DFT results

a Si vacancy with added 4 H near the interface of SiO2 on 4H-SiC(11-20), 2.3 Å into the 4H-SiC from interface 1 by r2SCAN (remark: one site in one model; not checked against measurements) -> binding energy (positive if bound) relative to 4 separate atoms of interstitial H 6.8 Å into the 4H-SiC (Fermi level at the CBM of 4H-SiC) 9.45 eV
reaction Ni(tmeda)Cl2* → Ni(tmeda)Cl* + Cl* on Ni/Si-terminated NiSi(111) precovered with 2.6 Si per nm², 1.54 nm² cell, tmeda: tetramethylethylenediamine by rev-vdW-DF2 (remark: this method missed its lab check on clean surfaces' barriers; an adsorbed state may be short-lived; the surface itself rearranges; further bonds break past the saddle) -> activation energy from the adsorbed reactant 0.19 eV